Formula; Space group; Theory; Remark; Calculated VBM–CBM gap [eV]; observed
Sc3CO2; Immm; DFT-r2SCAN; -; 0.00; -
Zr2Ni3PtSi4; P-4m2; DFT-HSE06; -; 0.00; -
Cs3Ca2PaTe6; C2/m; DFT-HSE06; -; 2.37; -
In3CsO5; Pnma; DFT-HSE06; -; 3.07; -
Pr(HPO3)(H2PO2)·2H2O; P212121; DFT-HSE06; 4f levels left out; 7.15; -
La3NaSiS7; P63; DFT-HSE06; -; 2.92; -
MnCrWO6; P-1; DFT-HSE06; -; 2.21; -
ReNaO2F2; Cmcm; DFT-HSE06; -; 0.00; -
Zr9YO20; P1; DFT-HSE06; -; 2.17; -
NbMoTe4; Pm; DFT-HSE06; -; 0.00; -
InMnF5; C2/c; DFT-HSE06; -; 3.74; -
SnS; Amm2; r2SCAN+rVV10; -; 0.00; SnS (Pnma): band gap = 1.08 eV (300 K, optical absorption)
V4La11O26; P-1; DFT-HSE06; -; 0.11; -
VLi2Br4; Cmmm; DFT-HSE06; -; 4.23; -
SnCaSr; P-62m; DFT-HSE06; -; 0.31; -
C3H5ClCu2N4S; C2/c; DFT-HSE06; -; 3.73; -
Mg8Zn2Ga; C2/m; DFT-r2SCAN; -; 0.00; -
MnFe2Sb2P6O24; R-3; DFT-HSE06; -; 3.98; -
MnCs2F6; Fm-3m; DFT-HSE06; -; 5.56; -
PaTlTeO6; P-31c; DFT-HSE06; -; 3.41; -
Sr5GeSb2; Pnma; r2SCAN+rVV10; -; 0.73; -
Na5CrBr8; Cmmm; DFT-HSE06; -; 3.32; -
Rb2HgC2O6; C2/m; DFT-HSE06; -; 2.58; -
Cr5LiTe8; F-43m; DFT-HSE06; -; 0.00; -
ordered Cs0.5K0.5YbP; P4mm; r2SCAN+rVV10; -; 0.09; -
Sr3Ca2Bi3; P63/mcm; r2SCAN+rVV10; -; 0.00; -
NbK3O3S; P21/m; DFT-HSE06; -; 4.62; -
Ba2CmWO6; C2/m; r2SCAN+U; -; 0.94; -
InIrTiMg; F-43m; DFT-HSE06; -; 1.24; -
BiO2; I4/m; DFT-HSE06; -; 0.00; BiO2 (monoclinic, C2/c): optical gap = 2.0 eV (powder, UV-Vis diffuse reflectance)
InNiCo2N; P4/mmm; DFT-HSE06; -; 0.00; -
ordered AgTe0.5S1.5; Cc; GW (G₀W₀@r2SCAN); -; 2.21; -